{"formula": "otherwise H-covered Si(001)-2×1", "case": "band of the bend of H bonded to two Si (mixed with the bend of SiH bonded to two Si; the higher in wavenumber of 2 such; one mode per cell) at the reacting site after the step Cl* + H* → HCl(g) (with both atoms from the first of two neighbouring top atoms that aren't dimerised (SiH-Cl and SiH-H); each site atom also has an outer H), 2.4 nm² cell", "xc": "rev-vdW-DF2", "remark": "not checked against measurements; the product may have lower forms", "per-cell infrared absorption intensity for light polarized normal to the surface [km/mol]": 0.8}
{"formula": "bare monoclinic HfO2(-111)", "case": "band of the Mo-O stretch of O bonded to Hf and Mo (the higher in wavenumber of 2 such; one mode per cell) at the reacting site after the step MoO2Cl2 → MoO2Cl* + Cl*, 1.3 nm² cell", "xc": "r²SCAN+rVV10", "remark": "not checked against measurements; the product may have lower forms", "per-cell infrared absorption intensity for light polarized normal to the surface [km/mol]": 10}
{"formula": "otherwise H-covered Ge(110)", "case": "band of the bend of GeH bonded to four Ge (2 modes per cell) at the reacting site after the step GeH3* → GeH* + H2(g) (at two bonded surface atoms (Ge-GeH3 and Ge-H)), 1.4 nm² cell", "xc": "DFT (PBEsol)", "remark": "not checked against measurements; the product may have lower forms", "per-cell infrared absorption intensity for light polarized normal to the surface [km/mol]": 1.3}
{"formula": "hydroxylated α-Al₂O₃(0001) (15.3 bridging OH/nm²)", "case": "band of the bend of OH bonded to two Al (3 modes per cell) at the reacting site after the step O-H* + SiCl4 → O-SiCl3* + HCl, 1.4 nm² cell", "xc": "r²SCAN+rVV10", "remark": "not checked against measurements; the product may have lower forms; less sure, as it couples to atoms that were held", "per-cell infrared absorption intensity for light polarized normal to the surface [km/mol]": 37}
{"formula": "bare α-quartz SiO2(0001), closed by siloxane bridges", "case": "band of the antisymmetric deformation of CH3 bonded to C (mixed with the scissor of CH2 bonded to C and N; antisymmetric deformation of CH3 bonded to N; 10 modes per cell) at the reacting site after the step Hf(NEtMe)4 → Hf(NEtMe)3* + NEtMe*, 1.4 nm² cell", "xc": "r²SCAN+rVV10", "remark": "not checked against measurements; the product may have lower forms", "per-cell infrared absorption intensity for light polarized normal to the surface [km/mol]": 18}
{"formula": "(0001) face of beta-Si₃N₄ carrying 6.0 NH₂ sites and 6.0 NH sites per nm²", "case": "band of the N-H stretch of weakly hydrogen-bonded NH2 bonded to Hf and Si (one mode per cell) at the reacting site before the step N-HfCl3* + NH3 → N-HfCl2(NH2)* + HCl (earlier: HfCl4 binds at N-H and loses Cl as HCl), 1.5 nm² cell", "xc": "DFT (PBEsol)", "remark": "not checked against measurements; rough, from few k-points", "IR intensity per cell summed over both in-plane directions [km/mol]": 170}
{"formula": "bare AlN(10-10)", "case": "band of the rock of CH3 bonded to Si (the 3rd highest in wavenumber of 3 such; one mode per cell) at the reacting site after the step SiMe3(NMe2) → SiMe3* + NMe2*, 0.9 nm² cell", "xc": "r²SCAN+rVV10", "remark": "not checked against measurements; the product may have lower forms", "per-cell infrared absorption intensity for light polarized normal to the surface [km/mol]": 1.6}
{"formula": "hydrogen-terminated diamond (111) surface with one H on each surface C", "case": "band of the antisymmetric deformation of CH3 bonded to Si (6 modes per cell) at the reacting site after the step C-H* + SiMe3(NMe2) → C-SiMe3* + HNMe2, 0.9 nm² cell", "xc": "DFT (PBEsol)", "remark": "not checked against measurements; the product may have lower forms; rough, from few k-points", "IR intensity per cell summed over both in-plane directions [km/mol]": 9.2}
{"formula": "clean Si0.75Ge0.25(001)-2×1", "case": "band of the antisymmetric Si-H stretch of SiH2 bonded to Si (one mode per cell) at the reacting site after the step Si2H6(g) → Si2H5* + H* (at the two atoms of one dimer (bare Si and bare Si)), 2.4 nm² cell", "xc": "rev-vdW-DF2", "remark": "not checked against measurements; the product may have lower forms", "per-cell infrared absorption intensity for light polarized normal to the surface [km/mol]": 43}
{"formula": "hydroxylated wurtzite ZnO(0001), with 5.6 bridging OH per nm²", "case": "band of the bend of OH bonded to three Zn (the higher in wavenumber of 2 such; 2 modes per cell) at the reacting site before the step O-H* + SiMe3(NMe2) → O-SiMe3* + HNMe2, 1.1 nm² cell", "xc": "rev-vdW-DF2", "remark": "not checked against measurements; the slab has an unscreened polarization field", "per-cell infrared absorption intensity for light polarized normal to the surface [km/mol]": 1.6}
{"formula": "pristine Ru(0001)", "case": "band of the skeletal bend at C bonded to two C and N (mixed with the skeletal bend at CH bonded to two C and Ru; the 2nd highest in wavenumber of 3 such; one mode per cell) at the reacting site after the step aniline → NHPh* + H* (aniline dissociates at a bond to H), 1.0 nm² cell", "xc": "r²SCAN+rVV10", "remark": "not checked against measurements; the product may have lower forms", "per-cell infrared absorption intensity for light polarized normal to the surface [km/mol]": 0.1}